Calculated properties

We ran DFT-r2SCAN on Rb<sub>2</sub>BiSbO<sub>4</sub> in C2, no. 5 (+1.5% uniaxial deformation along [100]) and found that its distance from bismuth to the furthest atom in its first coordination sphere is 2.310 Å and its average transverse strain is -0.561 %.
When Ag3Cd2BiO6 in C2/m (-1% biaxial strain in the (010) plane) is calculated with DFT-r2SCAN, the distance from bismuth to the furthest atom in its first coordination sphere is 2.121 Å and the (010) out-of-plane strain is 1.100 %.